Computed values

1. LaNb2Al4 (I4/mmm): MACE-MPA-0 (machine-learned potential) (remark: without LO-TO splitting) highest-frequency Γ mode without LO–TO splitting 263 1/cm
2. Pt7Si (Fm-3m): DFT (PBEsol) (remark: without LO-TO splitting) highest-frequency Γ mode without LO–TO splitting 214 1/cm
3. HoFe3Zn2 (P6/mmm): PET-OMat-S (machine-learned potential) (remark: without LO-TO splitting) highest-frequency Γ mode without LO–TO splitting 291 1/cm
4. CePd2In (Fm-3m): DFT (PBEsol) (remark: without LO-TO splitting) highest-frequency Γ mode without LO–TO splitting 138 1/cm
5. Ti2Co4Al3 (P-3m1): SevenNet-l3i5 (machine-learned potential) (remark: without LO-TO splitting) highest-frequency Γ mode without LO–TO splitting 366 1/cm
6. Ni2InCuSn4 (P-3m1): DFT (PBEsol) (remark: without LO-TO splitting) highest-frequency Γ mode without LO–TO splitting 234 1/cm
7. W5Se2 (I4/mmm): r2SCAN+D3(BJ) (remark: without LO-TO splitting) highest-frequency Γ mode without LO–TO splitting 220 1/cm
8. RbAuF6 (R-3m): DFT (PBEsol) (remark: without LO-TO splitting) highest-frequency Γ mode without LO–TO splitting 621 1/cm
9. FePd3Ni12 (P4/mmm): MACE-MPA-0 (machine-learned potential) (remark: without LO-TO splitting) highest-frequency Γ mode without LO–TO splitting 250 1/cm
10. Ti2MnPd2CoAl2 (P-4m2): PET-OMat-S (machine-learned potential) (remark: without LO-TO splitting) highest-frequency Γ mode without LO–TO splitting 341 1/cm
11. Sr2NiAg (P63/mmc): MACE-MPA-0 (machine-learned potential) (remark: without LO-TO splitting) highest-frequency Γ mode without LO–TO splitting 167 1/cm
12. Li2CuPS4 (I-42m): MACE-MPA-0 (machine-learned potential) (remark: without LO-TO splitting) highest-frequency Γ mode without LO–TO splitting 465 1/cm
13. Y2Pt6B (Fm-3m): PET-MAD-S 1.6 (machine-learned potential) (remark: without LO-TO splitting) highest-frequency Γ mode without LO–TO splitting 525 1/cm
14. MgTaCo6 (P4/mmm): SevenNet-0 (machine-learned potential) (remark: without LO-TO splitting) highest-frequency Γ mode without LO–TO splitting 338 1/cm
15. Ag2SiSe3 (P21/c): MACE-MPA-0 (machine-learned potential) (remark: without LO-TO splitting) highest-frequency Γ mode without LO–TO splitting 417 1/cm
16. Cs2Pt4SeS5 (Cm): PET-OMat-S (machine-learned potential) (remark: without LO-TO splitting) highest-frequency Γ mode without LO–TO splitting 338 1/cm
17. dicalcium nitride (R-3m): rev-vdW-DF2 (remark: without LO-TO splitting) highest-frequency Γ mode without LO–TO splitting 404 1/cm
18. BaCuTeF (P4/nmm), at the lattice parameters of BaCuSeF: DFT (PBEsol) (remark: without LO-TO splitting) highest-frequency Γ mode without LO–TO splitting 291 1/cm
19. Ag2MgCl2Br2 (Cmmm): DFT (r2SCAN) (remark: without LO-TO splitting) highest-frequency Γ mode without LO–TO splitting 274 1/cm
20. LiC2S2 (C2/m): MACE-MPA-0 (machine-learned potential) (remark: doubtful: it relaxed to a cell whose proportions differ from the given one's by over 8%; without LO-TO splitting) highest-frequency Γ mode without LO–TO splitting 1347 1/cm
21. Cs2InF5 (P4/mmm): GAM (remark: without LO-TO splitting) highest-frequency Γ mode without LO–TO splitting 456 1/cm
22. AgCu4AuSn2 (Pmm2): PET-OMat-S (machine-learned potential) (remark: without LO-TO splitting) highest-frequency Γ mode without LO–TO splitting 187 1/cm
23. CHN5Te3 (Cc): rVV10 (remark: without LO-TO splitting) highest-frequency Γ mode without LO–TO splitting 1841 1/cm
24. TaTiCo3Cu (R3m): hybrid DFT (HSE06) (remark: without LO-TO splitting) highest-frequency Γ mode without LO–TO splitting 423 1/cm